Calculated properties

With r2SCAN+rVV10, we obtain for mercury amide chloride (Pmma) an electron effective mass parallel to the layers of 0.53 m_e, an electron density-of-states effective mass of 0.58 m_e, an effective DOS N$_c$ (T = 300 K) of 1.1e+19 cm^-3, a gap to the next-higher conduction band of 2.13 eV, a m$_h$* of 1.1 m_e and an in-plane hole mass of 1.0 m_e.

With r2SCAN+U+rVV10, we obtain for vanadium tribromide (P-1) an electron effective mass parallel to the layers of 4.8 m_e, an electron density-of-states effective mass of 3.1 m_e, an effective DOS N$_c$ (T = 300 K) of 1.4e+20 cm^-3, an energy of the next same-spin conduction band above the lowest conduction band of 0.09 eV, a separation between E$_c$↑ and E$_c$↓ of 1.20 eV and a m$_h$* of 2.6 m_e.

Calculations on AuAsAt (P-1) with r2SCAN+rVV10 yield an electron effective mass parallel to the layers of 0.53 m_e, an electron density-of-states effective mass of 1.6 m_e, an effective DOS N$_c$ (T = 300 K) of 4.9e+19 cm^-3, a gap to the next-higher conduction band of 0.92 eV, a m$_h$* of 0.48 m_e and an in-plane hole mass of 0.40 m_e.

Calculations on silver(I) tellurite (C2/m) with r2SCAN+rVV10 yield an electron effective mass parallel to the layers of 1.3 m_e, an electron density-of-states effective mass of 1.7 m_e, an effective DOS N$_c$ (T = 300 K) of 5.3e+19 cm^-3, a gap to the next-higher conduction band of 1.68 eV, a m$_h$* of 2.2 m_e and an in-plane hole mass of 1.6 m_e.

With r2SCAN, we obtain for BiMgO$_2$F (P2$_1$/m) an electron effective mass parallel to the layers of 0.92 m_e, an electron density-of-states effective mass of 1.9 m_e, an effective DOS N$_c$ (T = 300 K) of 6.7e+19 cm^-3, a gap to the next-higher conduction band of 0.54 eV, a m$_h$* of 4.6 m_e and an in-plane hole mass of 4.1 m_e.

Calculations on ScPSe$_3$S (P-1) with r2SCAN+rVV10 yield an electron effective mass parallel to the layers of 0.76 m_e, an electron density-of-states effective mass of 1.6 m_e, an effective DOS N$_c$ (T = 300 K) of 4.9e+19 cm^-3, a gap to the next-higher conduction band of 0.52 eV, a m$_h$* of 1.3 m_e and an in-plane hole mass of 1.2 m_e.

With r2SCAN+rVV10, we obtain for YPSe$_3$S (P-1) an electron effective mass parallel to the layers of 0.70 m_e, an electron density-of-states effective mass of 1.5 m_e, an effective DOS N$_c$ (T = 300 K) of 4.4e+19 cm^-3, a gap to the next-higher conduction band of 0.53 eV, a m$_h$* of 1.4 m_e and an in-plane hole mass of 1.3 m_e.

Calculations on LiBr·H$_2$O (Pmma) with r2SCAN+rVV10 yield an electron effective mass parallel to the layers of 0.45 m_e, an electron density-of-states effective mass of 0.40 m_e, an effective DOS N$_c$ (T = 300 K) of 6.4e+18 cm^-3, a gap to the next-higher conduction band of 0.60 eV, a m$_h$* of 1.7 m_e and an in-plane hole mass of 1.9 m_e.